DFT results

Compound & Space group & Theory & Result \\
\hline
Sr3Ag & P4/mmm & r²SCAN & volume 42.1 Å³ per atom \\
Ta₂Co₂AlSb & I4̄2d & r²SCAN shifted to the HSE06 gap & refractive index at long wavelengths 4.32; electronic permittivity 18.7; refractive index at 589 nm 5.82; birefringence at long wavelengths 0.013; birefringence at 589 nm 0.176; onset of direct absorption at 1 per μm 1.66 eV \\
Y3NiRh2In3 & P-62m & r²SCAN & reflectance (450 nm) 51 %; reflectance (550 nm) 56 %; reflectance (633 nm) 48 %; reflectance (650 nm) 48 % \\
Ag2CuIBr2 & Cmc21 & HSE & calculated least direct gap 2.23 eV; calculated band gap with spin-orbit coupling 2.10 eV; calculated least direct gap with spin-orbit coupling 2.10 eV \\
CrNi2 & Cmcm & r²SCAN & nearest neighbours (Ni–Ni) 2.45 Å; nearest neighbours (Cr–Ni) 2.46 Å \\
Au₃In₂Bi₂ & C2/m & r²SCAN+rVV10 & interband ε2 (0.5 eV) 139; interband ε2 (0.75 eV) 92; interband ε2 (1 eV) 65; interband ε2 (1.25 eV) 54; interband ε2 (1.5 eV) 35; interband ε2 (2 eV) 21 \\
Zr7As2P2 & Imm2 & r²SCAN & colour CIELAB (L*) 73; colour CIELAB (a*) 3; colour CIELAB (b*) 2; colour CIELAB (C*) 4 \\
Hf₂S & P6₃/mmc & r²SCAN & field gradient Vzz (Hf) -0.76 ×10²¹ V/m²; field gradient's asymmetry (Hf) 0.00; quadrupole coupling size (Hf) 62.3 MHz; highest NQR line (Hf) 13.4 MHz; field gradient Vzz (S) 1.96 ×10²¹ V/m²; field gradient's asymmetry (S) 0.00 \\